Relaxed structures from a DFT study of Hf on Ga's site next to Li on Ga's site in Ga2O3 (C2/m)

They can include metastable forms and reference structures, such as a clean host or a free molecule. Learned potentials proposed many of the starting structures, and made any amorphous part.

A periodic cell (Ga66HfLiO102, net moment 1 μB), relaxed in HSEsol:
170
Lattice="-3.3306 -4.5281 -11.1936 -1.3762 -12.0749 5.5968 -10.7897 6.0374 -5.5968" pbc="T T T"
Ga -13.414 1.505 -15.138
O -12.947 -4.533 -13.384
O -12.966 -1.511 -13.383
O -12.936 1.517 -13.382
Ga -10.107 -3.019 -12.844
Ga -10.102 0.018 -12.846
O -9.126 -4.533 -12.552
O -9.114 -1.505 -12.582
Ga -13.317 -6.036 -12.236
Ga -13.302 -3.024 -12.236
Ga -13.285 0.004 -12.233
O -11.439 -6.042 -11.554
O -11.436 -3.018 -11.552
O -5.35 -4.532 -11.542
O -11.434 -0.01 -11.545
O -13.484 -7.548 -10.851
O -7.387 -6.044 -10.847
O -13.479 -4.528 -10.845
O -7.396 -3.063 -10.808
O -13.473 -1.511 -10.844
Ga -11.627 -10.578 -10.164
Ga -11.614 -7.547 -10.172
Ga -5.507 -6.036 -10.157
Ga -11.618 -4.52 -10.168
Ga -11.607 -1.506 -10.155
Ga -11.592 1.509 -10.155
Ga -5.502 -3.024 -10.141
O -9.717 -7.546 -9.824
O -3.613 -6.037 -9.832
O -9.728 -4.517 -9.843
O -9.72 -1.512 -9.832
O -9.7 1.504 -9.834
Ga -8.726 -9.077 -9.617
Ga -8.739 -6.018 -9.598
Ga -8.704 -0.007 -9.565
Ga -8.74 -3.015 -9.532
O -11.968 -12.09 -9.017
O -11.988 -9.059 -9.045
O -5.84 -7.537 -9.002
O -11.975 -6.031 -9.029
O -5.851 -4.535 -9.001
O -11.96 -3.018 -9.005
O -5.831 -1.52 -9.007
O -11.955 0.004 -9.005
O -11.94 3.02 -9.003
O -8.254 -12.169 -7.871
O -8.152 -9.046 -7.921
O -8.274 -5.961 -7.829
O -8.271 -3.002 -7.777
O -8.275 0.003 -7.787
Ga -11.553 -9.13 -7.279
Ga -5.326 -7.539 -7.254
Ga -11.567 -6.017 -7.266
Ga -5.383 -13.586 -7.238
Ga -5.437 -10.559 -7.207
Ga -5.396 -4.522 -7.241
Ga -11.495 -3.017 -7.244
Ga -5.399 -1.507 -7.248
Ga -11.484 0 -7.247
Ga -11.485 3.019 -7.241
O -4.414 -12.07 -6.972
O -10.507 -10.57 -7.023
O -4.397 -9.067 -6.969
O -10.616 -7.56 -7.003
O -4.384 -6.014 -6.961
O -10.524 -4.541 -6.963
O -4.411 -3.016 -6.952
O -10.508 -1.513 -6.955
O -10.505 1.509 -6.955
O -10.502 4.53 -6.965
Hf -8.613 -7.64 -6.688
Ga -8.621 -4.484 -6.617
Ga -2.521 -3.018 -6.627
Ga -8.609 -1.49 -6.634
Ga -8.61 1.506 -6.637
Ga -8.632 -13.638 -6.521
Li -8.61 -10.581 -6.528
O -6.724 -13.602 -5.97
O -6.73 -4.522 -5.955
O -6.73 -1.508 -5.954
O -6.668 -10.562 -5.868
O -12.827 -9.057 -5.94
O -6.645 -7.509 -5.949
O -12.838 -6.023 -5.936
O -6.741 1.503 -5.942
O -8.755 -12.206 -5.213
O -8.77 -5.973 -5.219
O -2.675 -4.524 -5.246
O -8.773 -3.009 -5.24
O -2.689 -1.505 -5.233
O -8.775 -0.004 -5.24
O -8.779 3.013 -5.243
O -8.75 -8.971 -5.134
Ga -6.912 -12.057 -4.585
Ga -12.983 -7.544 -4.552
Ga -6.888 -3.013 -4.565
Ga -6.9 -0.001 -4.558
Ga -6.924 3.007 -4.558
Ga -6.879 -9.113 -4.531
Ga -6.867 -6.023 -4.542
O -4.983 -15.102 -4.237
O -4.997 -12.088 -4.214
O -4.984 -9.058 -4.202
O -11.085 -7.534 -4.247
O -4.977 -6.026 -4.23
O -11.104 -4.513 -4.226
O -4.995 -3.015 -4.235
O -11.084 -1.51 -4.233
O -5.005 0.003 -4.218
O -11.086 1.506 -4.232
Ga -4.006 -7.546 -3.954
Ga -3.997 -4.518 -3.959
Ga -4.008 -13.588 -3.941
Ga -4.015 -10.579 -3.949
Ga -10.113 -9.057 -3.924
Ga -10.113 -6.02 -3.94
Ga -10.098 -3.015 -3.947
Ga -4.017 -1.504 -3.948
Ga -10.1 -0.001 -3.943
Ga -10.099 3.014 -3.948
O -7.261 -10.585 -3.367
O -7.197 -7.541 -3.419
O -7.225 -4.517 -3.409
O -7.241 -1.513 -3.413
O -7.255 1.5 -3.404
O -3.542 -13.583 -2.178
O -3.543 -10.575 -2.181
O -9.646 -9.054 -2.17
O -3.534 -7.547 -2.194
O -9.629 -6.037 -2.19
O -3.529 -4.521 -2.202
O -9.63 -3.019 -2.192
O -3.542 -1.512 -2.191
O -3.567 1.504 -2.159
Ga -6.777 -7.542 -1.657
Ga -6.783 -1.512 -1.654
Ga -6.778 -10.566 -1.623
Ga -6.77 -4.525 -1.649
O -5.781 -6.035 -1.363
O -11.867 -4.534 -1.375
O -5.786 -3.015 -1.355
O -5.795 -12.075 -1.334
O -5.791 -9.051 -1.348
Ga -3.891 -9.06 -1.053
Ga -3.876 -6.032 -1.067
Ga -3.883 -3.021 -1.05
Ga -3.912 -12.077 -1.025
Ga -9.984 -7.546 -1.038
Ga -9.975 -4.527 -1.043
Ga -3.895 -0.016 -1.035
O -8.106 -7.551 -0.365
O -2.019 -6.039 -0.352
O -8.104 -4.528 -0.367
O -2.02 -3.016 -0.351
O -2.029 -9.054 -0.345
O -4.055 -7.541 0.33
O -10.151 -6.046 0.34
O -4.05 -4.532 0.32
O -4.076 -10.553 0.371
Ga -2.212 -10.554 1.049
Ga -2.183 -7.537 1.041
Ga -2.193 -4.532 1.052
O -6.403 -9.079 1.35
O -6.397 -6.049 1.328
Ga -5.436 -7.564 1.516
Ga -5.394 -10.568 1.677
O -2.546 -12.068 2.194
O -2.579 -9.031 2.204
O -2.536 -6.047 2.201
Ga -2.075 -12.075 3.953

A periodic cell (Ga66HfLiO102, charge -1), relaxed in HSEsol:
170
Lattice="-3.3306 -4.5281 -11.1936 -1.3762 -12.0749 5.5968 -10.7897 6.0374 -5.5968" pbc="T T T"
Ga -13.405 1.508 -15.136
O -12.956 -4.538 -13.386
O -12.972 -1.516 -13.378
O -12.935 1.519 -13.376
Ga -10.108 -3.014 -12.839
Ga -10.074 0.025 -12.842
O -9.133 -4.533 -12.554
O -9.127 -1.512 -12.561
Ga -13.339 -6.04 -12.24
Ga -13.317 -3.031 -12.235
Ga -13.281 0.003 -12.231
O -11.448 -6.044 -11.559
O -11.446 -3.025 -11.554
O -5.344 -4.546 -11.544
O -11.433 -0.011 -11.546
O -13.492 -7.546 -10.852
O -7.388 -6.047 -10.845
O -13.488 -4.533 -10.846
O -7.39 -3.063 -10.829
O -13.478 -1.512 -10.843
Ga -11.602 -10.585 -10.159
Ga -11.618 -7.548 -10.18
Ga -5.501 -6.029 -10.162
Ga -11.619 -4.52 -10.175
Ga -5.514 -3.011 -10.156
Ga -11.606 -1.508 -10.161
Ga -11.591 1.502 -10.157
O -9.721 -7.55 -9.829
O -3.602 -6.035 -9.83
O -9.728 -4.518 -9.845
O -9.727 -1.517 -9.817
O -9.705 1.494 -9.818
Ga -8.734 -9.09 -9.628
Ga -8.739 -6.023 -9.598
Ga -8.722 -3.014 -9.557
Ga -8.698 -0.017 -9.566
O -11.992 -9.056 -9.052
O -11.969 -12.087 -9.01
O -5.827 -7.53 -9.007
O -11.976 -6.031 -9.034
O -5.848 -4.531 -9.005
O -11.968 -3.02 -9.013
O -5.834 -1.523 -8.992
O -11.962 0 -9.006
O -11.941 3.014 -9
O -8.137 -9.044 -7.938
O -8.124 -12.194 -7.832
O -8.278 -5.971 -7.828
O -8.272 -3.005 -7.788
O -8.276 0.002 -7.783
Ga -11.573 -9.117 -7.281
Ga -5.323 -7.543 -7.255
Ga -11.562 -6.013 -7.272
Ga -11.496 -3.015 -7.255
Ga -5.418 -13.584 -7.248
Ga -5.476 -10.57 -7.216
Ga -5.394 -4.525 -7.247
Ga -5.397 -1.509 -7.242
Ga -11.486 0 -7.25
Ga -11.479 3.018 -7.241
O -4.434 -12.072 -6.977
O -10.535 -10.538 -7
O -4.409 -9.08 -6.972
O -10.617 -7.557 -7.008
O -4.381 -6.016 -6.963
O -10.52 -4.538 -6.975
O -10.507 -1.513 -6.962
O -10.502 1.507 -6.955
O -10.495 4.528 -6.964
O -4.412 -3.019 -6.942
Li -8.589 -10.702 -6.688
Hf -8.612 -7.663 -6.688
Ga -8.589 -13.54 -6.641
Ga -8.618 -4.489 -6.627
Ga -2.527 -3.016 -6.622
Ga -8.609 -1.496 -6.641
Ga -8.606 1.504 -6.632
O -6.644 -7.504 -5.954
O -6.727 -4.52 -5.961
O -6.731 -1.51 -5.952
O -6.701 -13.631 -5.933
O -12.84 -9.048 -5.934
O -12.833 -6.029 -5.943
O -6.738 1.501 -5.939
O -6.666 -10.549 -5.847
O -8.749 -12.213 -5.192
O -8.761 -5.979 -5.225
O -2.677 -4.525 -5.242
O -8.774 -3.011 -5.246
O -2.692 -1.502 -5.228
O -8.774 -0.005 -5.238
O -8.766 3.014 -5.24
O -8.745 -8.949 -5.115
Ga -6.925 -12.061 -4.585
Ga -12.983 -7.551 -4.551
Ga -6.89 -3.012 -4.57
Ga -6.902 0.003 -4.554
Ga -6.883 -9.117 -4.522
Ga -6.865 -6.029 -4.545
Ga -6.896 3.015 -4.55
O -4.984 -15.107 -4.224
O -5.003 -12.085 -4.205
O -4.983 -9.052 -4.199
O -11.083 -7.545 -4.247
O -4.975 -6.022 -4.235
O -11.08 -4.534 -4.25
O -4.996 -3.012 -4.23
O -11.081 -1.511 -4.25
O -5.008 0.008 -4.222
O -11.073 1.514 -4.241
Ga -3.997 -4.514 -3.951
Ga -10.108 -3.02 -3.954
Ga -4.02 -13.588 -3.942
Ga -4.022 -10.576 -3.945
Ga -10.113 -9.07 -3.923
Ga -4.006 -7.542 -3.944
Ga -10.098 -6.036 -3.943
Ga -4.021 -1.496 -3.941
Ga -10.106 -0.002 -3.946
Ga -10.085 3.018 -3.948
O -7.263 -10.586 -3.357
O -7.183 -7.538 -3.408
O -7.226 -4.516 -3.415
O -7.244 -1.513 -3.415
O -7.256 1.503 -3.403
O -3.545 -13.583 -2.177
O -3.546 -10.57 -2.179
O -9.647 -9.058 -2.168
O -3.54 -7.543 -2.186
O -9.628 -6.041 -2.19
O -3.534 -4.52 -2.195
O -9.638 -3.02 -2.196
O -3.549 -1.506 -2.185
O -3.552 1.491 -2.174
Ga -6.773 -4.522 -1.655
Ga -6.788 -1.509 -1.654
Ga -6.775 -10.568 -1.618
Ga -6.761 -7.542 -1.64
O -5.786 -9.057 -1.354
O -5.779 -6.024 -1.371
O -11.873 -4.53 -1.375
O -5.791 -3.012 -1.358
O -5.794 -12.079 -1.327
Ga -3.91 -12.071 -1.025
Ga -3.894 -9.052 -1.03
Ga -9.976 -7.548 -1.033
Ga -3.881 -6.037 -1.042
Ga -9.984 -4.529 -1.044
Ga -3.885 -3.016 -1.048
Ga -3.899 0.008 -1.029
O -2.025 -9.06 -0.362
O -8.106 -7.55 -0.367
O -2.016 -6.033 -0.356
O -8.106 -4.525 -0.372
O -2.015 -3.013 -0.354
O -4.059 -7.541 0.349
O -10.142 -6.045 0.342
O -4.048 -4.522 0.319
O -4.069 -10.561 0.368
Ga -2.191 -10.568 1.038
Ga -2.197 -7.544 1.047
Ga -2.183 -4.526 1.047
O -6.387 -9.062 1.343
O -6.381 -6.07 1.323
Ga -5.395 -10.554 1.669
Ga -5.37 -7.566 1.689
O -2.53 -12.079 2.191
O -2.497 -9.069 2.174
O -2.504 -6.031 2.184
Ga -2.07 -12.075 3.952
